| Formula | Symmetry | Theory | Energy of mixing from CsBrF2 and CsBrCl2 in the P63/mmc structure [meV/atom] |
|---|---|---|---|
| Cs2Br2ClF3 | P3m1 | DFT (PBEsol) | 5.948 |